Computed values

When interstitial C segregated to the (112)[1-10] STGB of C11b-structured WSi2 (preferred segregation site, areal solute density 1/0.82 nm⁻²) is calculated with DFT (r2SCAN), the shortest C-W distance from the solute is 2.10 Å, the shortest C-Si distance from the solute is 2.31 Å and the V_Voronoi of the C solute is 10.9 Å^3.